compound, symmetry, system, theory, remark, result, experimental value
GaN, -, Cd_{Ga} center, hybrid DFT (HSE06), further charges may be stable, (0/-1) charge transition level above the VBM 0.57 eV; (0/-1) charge transition level below the CBM 2.63 eV, "GaN (P63mc): defect level above the valence band 0.5 eV (for Cd, acceptor, approximate, from broad PL band assuming conduction band to acceptor recombination, photoluminescence); GaN (wurtzite, P63mc): defect level above the valence band 0.55 eV (for Cd, acceptor, Ga site)"
VAlO4, "P-1, triclinic", "single Al ↔ V site swap, charge: 0", DFT (r2SCAN), -, defect formation energy E_form of a closely spaced antisite pair 1.89 eV, -
In2Se3, Imm2, "In on Se's site, site 2a at 0 0 0.28", hybrid DFT (HSE06), -, (+1/0) charge transition level above the VBM 1.12 eV; (+1/0) charge transition level below the CBM 0.01 eV, -
AlInZn2La(001) surface, "I-4m2, tetragonal", terminated by Zn over InAl, DFT (r2SCAN), -, electron work function 3.92 eV, -
HgAg2GeS4(001) surface, "I-42m, tetragonal", terminated by a half-occupied layer of Ag over 2 S, DFT (r2SCAN), -, outward relaxation of surface Ag atoms relative to the slab center -1.16 angstrom, -
HfTiO4, P2/c, "Ti vacancy, in the growth that favours it most", r2SCAN with HSE06 band edges, -, "defect formation energy ΔHD,q (q = +4, EF = EV) 1.65 eV; defect formation energy ΔHD,q (q = +3, EF = EV) 2.64 eV; defect formation energy ΔHD,q (q = +1, EF = EV) 4.37 eV; defect formation energy ΔHD,q (q = 0, EF = EV) 5.66 eV; defect formation energy ΔHD,q (q = -1, EF = EV) 8.02 eV; defect formation energy ΔHD,q (q = -2, EF = EV) 10.10 eV", -
Sn6V6Ho(10-11) surface, "P6/mmm, hexagonal", terminated by 2 Sn over 3 V, DFT (r2SCAN), -, half the trace of the surface stress tensor (tensile positive) 1.5 N/m, -
AgMg2GaTe4, I-42m, "Ga vacancy, in the growth that favours it most", r2SCAN+rVV10 with HSE06 band edges, -, "defect formation energy ΔHD,q (q = +3, EF = EV) 1.98 eV; defect formation energy ΔHD,q (q = +2, EF = EV) 1.94 eV; defect formation energy ΔHD,q (q = 0, EF = EV) 2.23 eV; defect formation energy ΔHD,q (q = -1, EF = EV) 3.16 eV; defect formation energy ΔHD,q (q = -2, EF = EV) 4.23 eV; defect formation energy ΔHD,q (q = -3, EF = EV) 5.97 eV", -
half-Heusler CoTiAs(111) surface, -, terminated by Ti over Co, DFT (r2SCAN), -, electron work function 3.59 eV, -
CuFeSb(100) surface, "P4/nmm, tetragonal", terminated by CuFeSb over CuFeSb, DFT (r2SCAN), -, atom-projected moment m of the Fe atoms closest to the surface 2.96 μ_B, -
Sb4As2Se3, C2/m, "(101) surface, ending in SbAs (out of Sb4As2Se3) over Sb3AsSe3 (out of Sb4As2Se3) and Sb4As2Se3", r2SCAN+rVV10, -, electron work function 4.73 eV, -
Si5O25P6, "R-3, rhombohedral", "Mn_{Si} center, 6c position, (x, y, z) = (0, 0, 0.43)", r2SCAN with HSE06 band edges, further charges may be stable, number of unpaired electrons in the +1 charge state 2; number of unpaired electrons in the 0 charge state 3; number of unpaired electrons in the -1 charge state 4; number of unpaired electrons in the -2 charge state 5, -